Computed values

Crystal & Case & Functional & Remark & Result \\
\hline
amorphous InGaZnO4 generated with a cooling rate of 270 K/ps & O atom (neighbours Ga at 1.87 Å (which has 4 O), Zn at 2.07 Å (3 O), Zn at 2.09 Å (4 O), Zn at 2.14 Å (5 O); 3.24 Å from the defect) at interstitial H (charge -1; as H on metal; nearest metals Zn at 1.7 Å, In at 1.8 Å, Zn at 2.9 Å, Ga at 3.2 Å and In at 3.4 Å) & LAK on r2SCAN geometries & such values missed their lab check; a learned potential made the glass; usually not the lowest form at this charge; includes a lasting rearrangement of the glass & quadrupole coupling C_Q of ¹⁷O 3.60 MHz; field-gradient asymmetry η 0.28 \\
OH-covered a-SiO2 with 4.1 OH nm⁻² & reaction O-SiH2I* + H2O → O-SiH2(OH)* + HI (co-reactant's ligand exchange; following O-H* + SiH2I2 → O-SiH2I* + HI; the grafted Si is bonded to one O of the surface), surface supercell of 1.45 nm² & r2SCAN+rVV10 & one patch of a glass that a learned potential made & Si-O distance at the transition state (a bond that the reaction forms) 1.89 Å; H-O distance at the transition state (a bond that the reaction forms) 1.71 Å; H-I distance at the transition state (a bond that the reaction forms) 2.41 Å; O-H distance at the transition state (a bond that the reaction breaks, shorter of two) 0.99 Å; O-H distance at the transition state (a bond that the reaction breaks, longer of two) 0.99 Å; Si-I distance at the transition state (a bond that the reaction breaks) 2.72 Å \\